At the DFT (r2SCAN) level, Al$_2$O$_6$W (P-31m, no. 162) shows an E$_f$ of -2.83 eV/atom.
At the DFT (PBEsol) level, CFNaO$_3$Sr (P-6m2, no. 187) shows an average electron effective mass of 0.67 m_0.
According to DFT (PBEsol), AlCaHSn (P3m1, no. 156) has an elastic stiffness constant C$_{33}$ of 52.21 GPa, an elastic stiffness constant C$_{44}$ of 29.34 GPa, a Poisson's ratio (Voigt–Reuss–Hill average) of 0.227, a v$_L$ (polycrystal) of 4.732 km/s, a speed of sound (shear waves, polycrystal) of 2.812 km/s and a Debye temperature derived from elastic moduli of 342.6 K.
At the SevenNet-0 (machine-learned potential) level, Al$_6$NbTi (P4/mmm, no. 123) shows an incompressibility of 112 GPa.
At the DD-RSH-CAM level, ordered Cd$_{0.25}$Zn$_{0.75}$S$_{0.5}$Se$_{0.5}$ (Amm2, no. 38) shows a theoretical band-gap energy of 2.76 eV.
According to SOGGA, MgBe2ZnS4 (P-42m) (+1% biaxial strain in the (001) plane) has a minimum optical phonon frequency ω$_{min}$ at the Γ point (imaginary modes negative) of 109.3 cm-1.
At the optPBE-vdW level, TaW (Fd-3m, no. 227) shows a density of states within about 0.2 eV of the Fermi energy of 0.744 states/eV per atom and an average v$_F$ of 6.512 10⁵ m/s.
At the r2SCAN+SOC level, Co$_2$MgY$_2$ (Immm, no. 71) (1.5 GPa) shows an average volume per atom of 19.2 Å³/atom.
At the hybrid DFT (HSE06) level, MnFeIn2 (P4/mmm) (remark: doubtful: it relaxed to a cell whose proportions differ from the given one's by over 8%) shows an average volume per atom of 18.6 Å³/atom.
According to DFT (r2SCAN), N$_2$SiZn (I-42d, no. 122) (+2% biaxial (110) strain at constant perpendicular cell length) has a strain-induced change in total energy of 12.94 meV/atom and a mean in-plane stress (negative in compression) of 9.714 GPa.
According to RPA@r2SCAN, cubic KO$_3$Ta (starting from the P4mm structure) (remark: doubtful: it includes the strain energy of another functional's geometry) has an energy difference ΔE with respect to the Pm-3m phase of -0.02 meV/atom.
At the revTPSS level, ordered Zr$_{0.5}$Ti$_{1.5}$NS (P3m1, no. 156) shows an E$_f$ of -1.67 eV/atom.
According to hybrid DFT (HSE06), Ag2GeSe2Te (Cmc21) has a theoretical direct gap E$_g$,dir of 0.924 eV.
According to hybrid DFT (HSE06), MoNb$_2$O$_8$ (P1, no. 1) (+2.4% biaxial (001) strain at constant perpendicular cell length) has a theoretical direct gap E$_g$,dir of 3.905 eV.
According to r2SCAN+D3(BJ)-ATM, Cs2LiTlCl6 (Fm-3m) has an average volume per atom of 27.9 Å³/atom.
At the DFT (LDA) level, Hf2CGe (R3m) shows a theoretical band-gap energy of 0.00 eV.
At the DFT (r2SCAN) level, Au$_2$CuGa$_3$Sn$_3$Zr$_3$ (P-1, no. 2) (ε$_{biax}$ = -3% in the (010) plane) shows a longest Au bond length in the first coordination shell of 3.140 Å and an out-of-plane strain ε$_⊥$ for the (010) orientation of 3.805 %.
According to SevenNet-0 (machine-learned potential), AlGa$_3$O$_8$Ti (Cm, no. 8) has an incompressibility of 150 GPa.
At the hybrid DFT (HSE06) level, AgAu2TeSe3Br (Cm) (remark: doubtful: it relaxed to a cell whose proportions differ from the given one's by over 8%) shows an E$_f$ of -0.09 eV/atom.
According to DD-r2SCANH, Cl$_6$CsNb (R-3m, no. 166) has a theoretical band-gap energy of 4.67 eV.
At the DFT (PBEsol) level, SrV2O6 (C2/m) shows an E$_f$ of -2.67 eV/atom.
At the DFT (PBEsol) level, Cs4Na2Li2TeSe3 (Fmm2) (at 3 GPa) shows a minimum optical phonon frequency ω$_{min}$ at the Γ point (imaginary modes negative) of 49.50 cm-1.
At the HISS level, NaCl-type CdS shows a theoretical direct gap E$_g$,dir of 3.493 eV. In the lab, CdS (P63mc) shows a band gap of 2.42 eV (bulk).
According to DFT (r2SCAN), Sb2O2S (Pnnm) has an E$_f$ of -0.93 eV/atom.